[revPBE+D3(BJ)] SnGeS2Se2 (Cm), nanosheet, 2 monolayers: effective mass of electrons = 0.34 mₑ
[GGA-PBE] La2O2Bi2SeS3, sheet: effective mass of electrons = 0.12 mₑ
[r²SCAN] ordered Sn0.25Si0.75O2 (P2): effective mass of electrons = 0.38 mₑ
[r²SCAN] In2GaB3N3P3 (P31m): effective mass of electrons = 0.20 mₑ
[GGA-PBE] Ga3Al2AsSb4 (Imm2): effective mass of electrons = 0.04 mₑ
[GGA-PBE] SnSiGeO6 (P1): effective mass of electrons = 0.50 mₑ
[GGA-PBEsol] InAlS3 (R3c): effective mass of electrons = 0.14 mₑ
[PW91] B4P3N (P-43m): effective mass of electrons = 0.47 mₑ
[LDA] rhombohedral Sb2Te3 (R-3m), sheet, 2 layers: effective mass of electrons = 0.08 mₑ
[r²SCAN] ScSnGeSbSe5 (P3m1): effective mass of electrons = 0.61 mₑ
[optB88-vdW] Hf3ZrN4Cl4 (Cm), nanosheet, thickness 1 layer: effective mass of electrons = 0.62 mₑ
[r²SCAN] Hg2ZnCdTe4 (I-42m): effective mass of electrons = 0.04 mₑ
[r²SCAN] Cs4HfZrI7Br5 (P1) (remark: doubtful): effective mass of electrons = 1.38 mₑ
[GGA-PBEsol] KBiO3 (R-3): effective mass of electrons = 0.48 mₑ
[GGA-PBE] Al4SbPAs2 (Pm): effective mass of electrons = 0.16 mₑ
[GGA-PBEsol] ScGa3Al4N8 (R-3m): effective mass of electrons = 0.30 mₑ
[PBE+SOC] Cu4BrCl3 (P-43m): effective mass of electrons = 0.20 mₑ
[optB88-vdW] ordered ZnSe0.75Te0.25 (Amm2): effective mass of electrons = 0.07 mₑ
[GGA-PBEsol] PbZr2SnO8 (Cmm2): effective mass of electrons = 0.42 mₑ
[LDA] Cd3Mg2ZnTe6 (P31m): effective mass of electrons = 0.09 mₑ
[r²SCAN+D3(BJ)] 1T-SnSe2, nanosheet, 4 monolayers: effective mass of electrons = 0.32 mₑ
[PBEsol+D3] CsKAgSbCl6 (F-43m): effective mass of electrons = 0.35 mₑ
[rev-vdW-DF2] alpha-Hg2MoO4, nanosheet, 2 monolayers: effective mass of electrons = 0.48 mₑ
[GGA-PBE] Zn3STe2 (Cm): effective mass of electrons = 0.10 mₑ